When LiScPdNi in No. 216 is calculated with r2SCAN meta-GGA, the computed VBM–CBM gap is 0.0 eV.
We ran r2SCAN meta-GGA on Ba2Ag4CuGe3 in P-4m2 and found that its volume per atom is 23 Å³ per atom.
We ran r2SCAN meta-GGA on IrIn₂ in No. 70 (-0.75% uniaxial strain along [100]) and found that its volume per atom is 20 Å³ per atom.
When C₆H₁₈BGaO in No. 14 (at 1 GPa) is calculated with TM, the electron band mass is 0.94 m_0.
When Ni₆AgAu in No. 123 (spins ferromagnetic) is calculated with DFT (PBEsol), the volume per atom is 12 Å³ per atom.
We ran DFT (PBEsol) on VSi₂C₃ in No. 36 (Cmc21 order with 44% unlike pairs) and found that its volume per atom is 11 Å³ per atom.
When Mg₂ZnSnO₄ in No. 12 is calculated with WC, the computed minimum vertical band gap is 1.359 eV.
When VPd₅Te in No. 123 (-0.75% uniaxial strain along [001]) is calculated with HSE06 hybrid DFT, the computed VBM–CBM gap is 0.0 eV.